[HSE06] V₃Ag₂ (space group I4/mmm): lowest optical phonon at the zone centre (negative if imaginary) = 78.78 cm⁻¹
[B3PW91] CH4N2Se (space group Pmc21), on the lattice of CH4N2S (remark: doubtful: a control may not isolate what it is meant to, or may not be quite as described): computed smallest direct gap = 4.390 eV